crystal; space group; case; method; formation enthalpy [eV]
tetragonal ZrRuPdGa; I4̄m2; neutral antisite Ru on the Pd sublattice, 32 atoms per supercell, pure elements as reference; PET-OMat-S (machine-learned potential); 0.27
tetragonal aluminum sulfide (Al₂S₃); I4₁md; neutral antisite Al on the S sublattice (2-fold site), S-rich limit, 40-atom supercell; DFT (r2SCAN); 7.73
rhombohedral Ti₃Nb₃Ir₂; R32; neutral antisite Ir on the Ti sublattice, 32 atoms per supercell, pure elements as reference; PET-OMat-S (machine-learned potential); 0.03
trigonal CaMgIn; P31m; neutral antisite Mg on the In sublattice (next to 3 Ca and 6 Mg), 27 atoms per supercell, pure elements as reference; DFT (r2SCAN); 1.18